{"compound": "rhombohedral Mo6Co7", "space_group": "R-3m", "method": "DFT (r2SCAN)", "width of the energy range where the principal components of Re ε differ in sign [eV]": 0.00, "⟨ε_2^inter⟩ (800–2500 nm)": 81}
{"compound": "tetragonal BaIrZnGa2", "space_group": "P4/mmm", "method": "DFT (r2SCAN)", "width of the energy range where the principal components of Re ε differ in sign [eV]": 0.00, "⟨ε_2^inter⟩ (800–2500 nm)": 5.2}
{"compound": "orthorhombic La6Zn5In", "space_group": "Cmmm", "method": "DFT (r2SCAN)", "width of the energy range where the principal components of Re ε differ in sign [eV]": 0.00, "⟨ε_2^inter⟩ (800–2500 nm)": 32}
{"compound": "tetragonal ScZr12Zn3", "space_group": "P4/mmm", "method": "DFT (r2SCAN)", "width of the energy range where the principal components of Re ε differ in sign [eV]": 0.00, "⟨ε_2^inter⟩ (800–2500 nm)": 59}
{"compound": "Ca5Pd2Ga", "space_group": "I4/mcm", "method": "DFT (r2SCAN)", "width of the energy range where the principal components of Re ε differ in sign [eV]": 0.00, "⟨ε_2^inter⟩ (800–2500 nm)": 39}
{"compound": "orthorhombic BaSrAgAu", "space_group": "Amm2", "method": "DFT (r2SCAN)", "width of the energy range where the principal components of Re ε differ in sign [eV]": 0.00, "⟨ε_2^inter⟩ (800–2500 nm)": 24}
{"compound": "Sr3Pd2Ag2Ge4", "space_group": "Immm", "method": "DFT (r2SCAN)", "width of the energy range where the principal components of Re ε differ in sign [eV]": 0.22, "⟨ε_2^inter⟩ (800–2500 nm)": 21}
{"compound": "orthorhombic YAgAl", "space_group": "Pnma", "method": "DFT (r2SCAN)", "width of the energy range where the principal components of Re ε differ in sign [eV]": 0.00, "⟨ε_2^inter⟩ (800–2500 nm)": 35}
{"compound": "NaTeBr4", "space_group": "Cccm", "method": "r²SCAN+rVV10", "width of the energy range where the principal components of Re ε differ in sign [eV]": 1.81, "⟨ε_2^inter⟩ (800–2500 nm)": 2.3}
{"compound": "YAg4Al2", "space_group": "I4/mmm", "method": "DFT (r2SCAN)", "width of the energy range where the principal components of Re ε differ in sign [eV]": 0.00, "⟨ε_2^inter⟩ (800–2500 nm)": 35}
{"compound": "trigonal CaAu2ZnGa2", "space_group": "P-3m1", "method": "DFT (r2SCAN)", "width of the energy range where the principal components of Re ε differ in sign [eV]": 0.40, "⟨ε_2^inter⟩ (800–2500 nm)": 23}
{"compound": "tetragonal ZnAlSn2As4", "space_group": "I-42m", "method": "r²SCAN+rVV10", "width of the energy range where the principal components of Re ε differ in sign [eV]": 0.00, "⟨ε_2^inter⟩ (800–2500 nm)": 5.7}
{"compound": "Ag2Zn3Al2", "space_group": "C2/m", "method": "DFT (r2SCAN)", "width of the energy range where the principal components of Re ε differ in sign [eV]": 0.00, "⟨ε_2^inter⟩ (800–2500 nm)": 52}
{"compound": "orthorhombic La2Ni3As", "space_group": "Fmmm", "method": "DFT (r2SCAN)", "width of the energy range where the principal components of Re ε differ in sign [eV]": 0.00, "⟨ε_2^inter⟩ (800–2500 nm)": 42}
{"compound": "orthorhombic Sc2TiNiCu2Al3", "space_group": "Amm2", "method": "DFT (r2SCAN)", "width of the energy range where the principal components of Re ε differ in sign [eV]": 0.01, "⟨ε_2^inter⟩ (800–2500 nm)": 36}
{"compound": "orthorhombic AgZn3", "space_group": "Pmmn", "method": "DFT (r2SCAN)", "width of the energy range where the principal components of Re ε differ in sign [eV]": 0.00, "⟨ε_2^inter⟩ (800–2500 nm)": 19}